First-principles data

1. cubic Ir (Fm-3m), isolated 0.68 nm thick (110) slab, slab of 5 atomic layers, ordered N adlayer (9.5 atoms/nm²) on the top surface, 300 K, transport along [1-10]: RPBE on rescaled r2SCAN geometries (remark: not checked against measurements) ballistic-limit G/W 11.1 G₀/nm, ballistic conductance per unit cross-sectional area 1.25 ×10¹⁵ S/m², ballistic G/A as a fraction of the bulk value 0.626, conductivity ratio σ/σ_bulk assuming equal, constant relaxation times 0.419
2. a-Ga-Zn-O (cation ratio Ga:Zn = 1:1), Ga atom (bonded to 4 O at 1.84 to 1.92 Å), sample 2, generated by quenching, no defect introduced: r2SCAN with semicore states (remark: such values missed their lab check; a learned potential made the glass) ⁷¹Ga quadrupolar coupling constant C_Q 21.5 MHz
3. clean Ru(0001) surface, band of the symmetric Ru-O stretch of O bonded to three Ru (one mode per cell) at the reacting site after the step MoO2Cl2 → MoOCl2* + O*, computational cell 1.0 nm² in area: PBEsol (remark: such values missed their lab check in r2SCAN+rVV10; the product may have lower forms) harmonic wavenumber 525 cm-1
4. α-cristobalite SiO2(101) with single silanols (one OH per surface Si) at 4.9 per nm², reaction O-Mo(NtBu)2(NMe2)* + H2O → O-Mo(NtBu)(NHtBu)(NMe2)(OH)* (addition across a double bond; following O-H* + Mo(NtBu)2(NMe2)2 → O-Mo(NtBu)2(NMe2)* + HNMe2; the grafted Mo is bonded to one O of the surface), slab model with a 1.63 nm² lateral cell: transition-state theory on RPBE//r2SCAN+rVV10 (remark: not checked against measurements) log10 of the gas-surface reaction rate in s⁻¹ per free site at a reactant gas pressure of 1 Torr and 100 °C -18.5, log10 of the gas-surface reaction rate in s⁻¹ per free site at a reactant gas pressure of 1 Torr and 200 °C -14.2, log10 of the gas-surface reaction rate in s⁻¹ per free site at a reactant gas pressure of 1 Torr and 300 °C -11.3, log10 of the gas-surface reaction rate in s⁻¹ per free site at a reactant gas pressure of 1 Torr and 400 °C -9.3
5. ZnO (P63mc) at a doping level of 2.6×10²¹ cm⁻³ (6.25% substitution of Zn by Sb), periodic array of neutral dopants, at the undoped r2SCAN lattice, site symmetry 1, no spin-orbit coupling: r2SCAN (remark: the same calculation in HSE06 missed its lab check; another form is close in energy, and other methods may prefer it) computed carrier-induced bandgap shift at matched electron density (undoped host, uniform neutralising background) -0.057 eV, absorption-edge upshift ΔE (undoped host + jellium, same electron concentration n) 1.958 eV, optical effective mass of the undoped host with the same number of electrons added in a jellium background 0.583 mₑ, unscreened plasma energy Ep of the undoped host with an equal conduction-electron density on a uniform positive background 2.50 eV
6. amorphous In3GaZn2O8 capped with amorphous Al2O3, O atom (bonded to 1 H at 1.00 Å and 2 Al at 1.80 to 1.83 Å; bonded to the added H; 2.0 Å into the amorphous Al2O3 from the interface) at an O vacancy with added 2 H (charge +4; 0.3 Å into the amorphous In3GaZn2O8 from the interface) in a stack: PBEsol ΔSCF on HSE06 geometries (remark: atoms' shifts narrowly missed their lab check; one small model of the interface; includes a wider rearrangement of the stack; the passivant doesn't stay bonded at the defect; a lower structure may be missing) change in the same atom's O 1s binding energy on introducing the defect 3.33 eV, initial-state O 1s binding energy shift relative to the same atom in the defect-free structure 2.79 eV, final-state contribution to the O 1s core-level shift relative to the same atom without the defect 0.54 eV
7. ZrSiO4 (I41/amd), F on O's site, charge +1, atom: Si with 3 O at 1.59 Å and 1 F at 1.68 Å, 1.7 Å from the defect: r2SCAN ΔSCF (remark: such values missed their lab check; the frozen core may make Si's shifts 10 to 20% too large) Si 2p core-electron binding energy shift (ΔCEBE) relative to the pristine lattice 1.25 eV, initial-state term of ΔEB(Si 2p) (defective minus perfect crystal) 1.12 eV, final-state contribution to the Si 2p core-level shift relative to the perfect crystal 0.13 eV
8. wurtzite GaN (P6_3mc), F-for-N substitution, net spin moment: 1 μB for charge +1, 0 μB for charge 0: HSE06 + one-dimensional multiphonon theory (remark: one charge is never the lowest (negative U); such values missed their lab check badly, and real capture can be far faster) direct multiphonon-emission cross section for valence-band hole capture at 300 K, q = 0 6e-20 cm², direct multiphonon-emission cross section for valence-band hole capture at 150 K, q = 0 4.9e-21 cm², direct multiphonon-emission cross section for valence-band hole capture at 450 K, q = 0 4.3e-19 cm², hole capture coefficient Cp at 300 K by direct multiphonon capture, initial charge state 0 6e-13 cm³/s, Ea(σp) near 300 K, q = 0 before capture 0.12 eV
9. O3 on the bare cobalt (0001) surface, adsorbed without dissociation, 1.19/nm²: r2SCAN+rVV10 (remark: at best metastable, as a reacted form is lower in r2SCAN+rVV10) shortest O_ads–Co_surf bond distance 1.82 Å, largest change in O-O bond length on adsorption 0.136 Å
10. substitutional Ir on the Ta site in amorphous Ta75Si25, site average: PBEsol on r2SCAN geometries (remark: not checked against measurements; a learned potential made the glass) substitution energy relative to bulk Ir and bulk Ta -1.13 eV
11. gas-phase dissociative ionization e⁻ + SiHMeCl → SiHMe⁺ + Cl + 2 e⁻: ωB97M-V//ωB97X-D3(BJ) (remark: not checked against measurements) thermochemical threshold at 0 K 11.97 eV
12. W substituting for In, with extra H, close to the interface of amorphous Al2O3 with bixbyite-type In2O3(001), 0.9 Å away from interface 1, within the bixbyite In2O3: HISS (remark: one site in one model; the passivant doesn't stay bonded at the defect; its depth differs with its charge; not checked against measurements) ΔE_rxn of passivation at EF = (Ec + Ev)/2 of bixbyite In2O3 (reference: H2 molecules, negative = exothermic) -1.83 eV
13. indium-doped GaN, hexagonal BN-like polymorph with planarity enforced, 33.3% cation-site doping, pinned to the wurtzite polymorph's (0001) surface mesh, biaxial in-plane strain of -3%, cation disorder from a single Ga32In16N48 SQS: r2SCAN+rVV10 effective coordination number of gallium 3.2, mean bond length around Ga 1.861 Å, effective coordination number of indium 3.7, mean bond length around In 2.097 Å, effective coordination number of nitrogen 3.0, mean bond length around N 1.908 Å
14. Bi cluster with 6 atoms on H-covered Si(111), at one H per top Si atom, lowest-lying isomer found, unreacted with the support: HSE06+D3(BJ)//r2SCAN+rVV10 (remark: the same calculation in r2SCAN+rVV10 missed its lab check; rests on an intact structure that is metastable against reacting with the surface) binding energy per atom relative to isolated adatoms (positive = bound) 1.92 eV
15. Ir adatom on free-standing 1H-WS2 monolayer with a WS_3 vacancy cut from the upper face, one W removed with three of its S neighbours: RPBE on r2SCAN+rVV10 geometries (remark: the same calculation in r2SCAN+rVV10 missed its lab check) binding strength at the deepest site, measured from the isolated atom (positive if bound) 7.45 eV, energy relative to an adatom on the pristine sheet at its deepest site -5.39 eV
16. the gas-phase dissociative electron attachment e⁻ + SiF3(NCO) → SiF2(NCO) + F⁻: r2SCAN-D4//ωB97X-D3(BJ) (remark: not checked against measurements) thermochemical threshold at 0 K 3.54 eV